Calculated properties

According to RPBE on rescaled rev-vdW-DF2 geometries, one indium atom incorporated on the titanium sublattice of Ti5Si3 at 5.1 Å below the Si/Ti-terminated (0001) face (remark: the same calculation in rev-vdW-DF2 missed its lab check on pure metals) has a ΔE for host + InH3(g) → host with In in place of one Ti + 3/2 H2(g) + Ti(s) of 0.21 eV.

At the RPBE on rescaled rev-vdW-DF2 geometries level, one ruthenium atom incorporated substitutionally on the titanium sublattice 4.2 Å beneath the C49-TiSi2(021) surface terminated by silicon (lattice parameters a < c < b) (remark: the same calculation in rev-vdW-DF2 missed its lab check on pure metals; the real surface would probably be partly covered by its own adatoms) shows a ΔE_sub (Ru from Ru(s), Ti to Ti(s)) of 1.57 eV and a ΔE_seg (this site minus the equivalent site at 4.5 Å depth) of -0.06 eV.

At the r²SCAN level, substitutional gallium on an zirconium site in a-Zr41Si11N48 (mean across local environments, one per site) (remark: not checked against measurements; a learned potential made the glass) shows an E_f of the substitutional defect relative to bulk Ga and bulk Zr of 3.18 eV.

According to RPBE on rescaled rev-vdW-DF2 geometries, Ga substituting for one Ni atom at a depth of 4.3 Å in Al-terminated NiAl(100) (remark: the same calculation in rev-vdW-DF2 missed its lab check on pure metals; the clean slab may be magnetic; run without spin, though it may be magnetic) has a Ga_Ni defect formation energy with chemical potentials from gas-phase GaH3 minus 3/2 H2 for Ga and the ferromagnetic elemental solid for Ni of 0.76 eV.

According to r²SCAN+rVV10 on rescaled rev-vdW-DF2 geometries, Sc substituting for one Ti atom at a depth of 4.2 Å in Al-terminated γ-TiAl(110) (indexed on the four-atom unit cell) (remark: the same calculation in rev-vdW-DF2 missed its lab check on pure metals; the slab may have a lower magnetic state) has a ΔE_sub (Sc from Sc(s), Ti to Ti(s)) of 0.32 eV.

At the RPBE on r²SCAN geometries level, Ag on Ru's site in amorphous Ru50Zr50 (mean over sites) (remark: not checked against measurements; a learned potential made the glass) shows an E_f of the substitutional defect relative to bulk Ag and bulk Ru of 0.67 eV.

At the r²SCAN level, Be on Hf's site in amorphous Hf41Si11N48 (mean over sites) (remark: not checked against measurements; a learned potential made the glass) shows an E_f of the substitutional defect relative to bulk Be and bulk Hf of 2.03 eV.

At the PBEsol on r²SCAN geometries level, V on Ta's site in amorphous Ta50Si20N30 (mean over sites) (remark: not checked against measurements; a learned potential made the glass) shows an E_f of the substitutional defect relative to bulk V and bulk Ta of 0.19 eV.

According to r²SCAN+rVV10 on rescaled rev-vdW-DF2 geometries, a single Mg-for-Ta substitution 0.9 Å deep in the N-terminated ε-TaN(10-11) slab (remark: the same calculation in rev-vdW-DF2 missed its lab check on pure metals) has a ΔE_sub (Mg from Mg(s), Ta to Ta(s)) of 0.87 eV and a ΔE_seg (this site minus the equivalent site at 3.3 Å depth) of -1.17 eV.

According to RPBE on rescaled rev-vdW-DF2 geometries, one Ti atom filling a monovacancy 2.5 Å beneath the Mo(111) surface (remark: the same calculation in rev-vdW-DF2 missed its lab check on pure metals) has a ΔE_sub (Ti from Ti(s), Mo to Mo(s)) of -0.57 eV and a ΔE_seg (this site minus the equivalent site at 5.2 Å depth) of -0.04 eV.

According to BEEF-vdW on rescaled rev-vdW-DF2 geometries, S in place of one N atom in the top plane of the TiN(100) surface (S relaxes off the site) (remark: the same calculation in rev-vdW-DF2 missed its lab check on pure metals) has a substitution energy (S taken from gaseous H2S minus H2, N returned to gaseous NH3 minus 3/2 H2) of -1.17 eV and a ΔE_seg (this site minus the equivalent site at 4.3 Å depth) of -3.59 eV.

At the r²SCAN+rVV10 on rescaled rev-vdW-DF2 geometries level, one Nb atom filling a monovacancy 5.2 Å beneath the Rh(110) surface (remark: the same calculation in rev-vdW-DF2 missed its lab check on pure metals) shows a ΔE_sub (Nb from Nb(s), Rh to Rh(s)) of -2.02 eV.

According to RPBE on r²SCAN geometries, substitutional bismuth on an tantalum site in a-Ru37Ta37N26 (mean across local environments, one per site) (remark: not checked against measurements; a learned potential made the glass; only 2 sites gave a value) has an E_f of the substitutional defect relative to bulk Bi and bulk Ta of 3.15 eV.

According to r²SCAN+rVV10 on rescaled rev-vdW-DF2 geometries, one Nb atom filling a monovacancy 4.4 Å beneath the Ru(10-11) surface (remark: the same calculation in rev-vdW-DF2 missed its lab check on pure metals) has a ΔE_sub (Nb from Nb(s), Ru to Ru(s)) of -0.65 eV.

At the RPBE on r²SCAN geometries level, substitutional zinc on an ruthenium site in a-Ru50Zr50 (mean across local environments, one per site) (remark: not checked against measurements; a learned potential made the glass) shows an E_f of the substitutional defect relative to bulk Zn and bulk Ru of 0.05 eV.

According to RPBE on rescaled rev-vdW-DF2 geometries, the B_Ni defect at a site 4.0 Å under the (111) surface of ferromagnetically ordered Ni (remark: the same calculation in rev-vdW-DF2 missed its lab check on pure metals) has a B_Ni defect formation energy with chemical potentials from gas-phase BH3 minus 3/2 H2 for B and the ferromagnetic elemental solid for Ni of -0.02 eV.